Simulation summary

| Compound | Space group | Theory | Result |
|---|---|---|---|
| BaCa5Te6 | C2/m | r²SCAN+rVV10 | average Bader volume of Ba 27.2 Å3; average Bader volume of Ca 15.1 Å3; average Bader volume of Te 50.5 Å3 |
| Mn3Sb2O4I4 | Cmce | r²SCAN+U+rVV10 | average Bader volume of Mn 12.6 Å3; average Bader volume of Sb 23.9 Å3; average Bader volume of O 15.0 Å3; average Bader volume of I 46.3 Å3 |